Computed values

Q: What does HSE06 give for RuIrGe2 in P4/mmm?
A: The computed band gap E_g is 0.0 eV.

Experimentally, Ga0.2In0.8P (alloy, F-43m) has a band gap of 1.54 eV (single crystal, 300 K, direct, absorption).
Q: What does HSE06 give for orthorhombic GaIn4P5 in Imm2, No. 44?
A: The computed band gap E_g is 1.6 eV.

Q: What does M08-SO give for trigonal W4S3Se5 in P3m1, No. 156 (+2.4% (0001) biaxial strain)?
A: The computed band gap E_g is 2.6 eV.

Task: estimate the GGA-PBEsol result for trigonal In2Ag2MgSr in P-3m1, No. 164 (+1.5% shear deformation between [1-100] and [0001]).
Answer: computed band gap E_g 0.0 eV

Task: estimate the LDA result for orthorhombic ZnMg2S2Te in Cmc2_1, No. 36.
Answer: computed band gap E_g 2.3 eV

Q: What does sX-LDA give for SrAgRhH6 in F-43m?
A: The computed band gap E_g is 3.5 eV.

Task: estimate the HSE12+SOC result for orthorhombic GaZn2AuSr in Imm2, No. 44 (lattice fixed to that of SrCuZn2Ga).
Answer: computed band gap E_g 0.0 eV

Q: What does LDA give for trigonal CuNiP2 in P-3m1, No. 164?
A: The computed band gap E_g is 0.0 eV.